| crystal | case | method | result |
|---|---|---|---|
| gaseous YCp2(SH) | name: bis(cyclopentadienyl)(sulfanyl)yttrium | ωB97X-D3(BJ) | q_Hirshfeld(Y) 0.56 e; q_Hirshfeld per Cp ligand -0.11 e; Hirshfeld charge on the SH ligand -0.33 e |
| gaseous YEt2(OH) | name: diethyl(hydroxo)yttrium | ωB97X-D3(BJ) | q_Hirshfeld(Y) 0.76 e; Hirshfeld charge of each ethyl fragment -0.22 e; Hirshfeld charge on the OH ligand -0.32 e |